Computed values

| compound | symmetry | case | method | min. optical phonon freq. at Γ (imag. as negative) [cm^-1] |
|---|---|---|---|---|
| Ti₅MoCo₄ | P4/mmm | biaxial ε_∥ = -1.5%, (110) plane | PBEsol | 56.95 |